Computed values

[HSE] monoclinic Si₃GeO₈ (Cc, monoclinic) (remark: doubtful: it includes the strain energy of another functional's geometry): energy of mixing from SiO2 and GeO2 in the C2/c structure = 4.814 meV/atom
[MACE-MPA-0 (machine-learned potential)] triclinic SiGe₅O₁₂ (P1, triclinic): energy of mixing from SiO2 and GeO2 in the C2/c structure = 5.061 meV/atom